compound  system  method  N vibrational frequency (lowest of three modes, frozen lattice) [cm-1]  N vibrational frequency (second highest of three modes, frozen lattice) [cm-1]  N local vibrational mode (LVM) frequency, highest of three, host frozen [cm-1]
N in a subsurface interstitial site of stepped Ru(10-15)  the most weakly bound atom of an adsorbed layer of 4.9 N atoms/nm² (5 per cell), with the others left on the surface, most stable site 2.15 to 4.3 Å deep  rev-vdW-DF2  644  650  778